DFT results

We ran GGA-PBE on Ta_Nb in Heusler NbRu2Al (sublattice concentration 1/8) and found that its electronic density of states near the Fermi level (within about 0.4 eV) is 0.117 states/eV per atom.
We ran SCAN on Cd3SSe2 [P-3m1] (remark: doubtful) and found that its electronic density of states near the Fermi level (within about 0.4 eV) is 0.084 states/eV per atom.
We ran PBE+D3 on Te_Sb in Ga2PSb [P3m1, no. 156] (sublattice concentration 1/9) (remark: doubtful) and found that its electronic density of states near the Fermi level (within about 0.4 eV) is 0.122 states/eV per atom.
When a neutral H interstitial in Nb2SSe3 [P-6m2] (36-atom cell) is calculated with optB88-vdW (remark: doubtful), the electronic density of states near the Fermi level (within about 0.4 eV) is 0.644 states/eV per atom.
When V_Ru⁰ in fcc ruthenium (27-atom supercell) is calculated with GGA-PBE, the electronic density of states near the Fermi level (within about 0.4 eV) is 1.022 states/eV per atom.
We ran revTPSS on BaNbO3 [P63/mmc] and found that its electronic density of states near the Fermi level (within about 0.4 eV) is 0.213 states/eV per atom.
We ran GGA-PBE on V_Ta⁰ in TaNbC [P3m1, no. 156] (27-atom supercell) and found that its electronic density of states near the Fermi level (within about 0.4 eV) is 0.473 states/eV per atom.
When a neutral Mo vacancy (9-fold site) in V2Mo8Ge3Si3 [C2] (32-atom cell) is calculated with GGA-PBE, the electronic density of states near the Fermi level (within about 0.4 eV) is 0.686 states/eV per atom.